First-principles data

HSE06 run on 3C-gallium(III) phosphide, Ti interstitial defect, in the lowest-energy configuration along its migration path (remark: not checked against measurements) finished: isotropic elastic dipole in charge state +1 with the Fermi level at the VBM (positive for lattice expansion) = 6.5 eV
r2SCAN run on Ni impurity at the coincidence interface of (110)-oriented Mo and (0001)-oriented Ti, preferred site, one solute per 1.05 nm², interface cell of 15:14 surface cells, relative rotation 0.4°, strain applied to Ti 1.4% and -0.6% (remark: an idealized interface, with no sites tried inside the Ti; the partner has distorted) finished: distance from the Ni solute to the nearest Ti atom = 2.46 Å, distance from the Ni solute to the nearest Mo atom = 2.64 Å, Hirshfeld magnetic moment on the Ni solute atom = 0.07 Bohr magnetons, Voronoi atomic volume of segregated Ni = 14.5 Å^3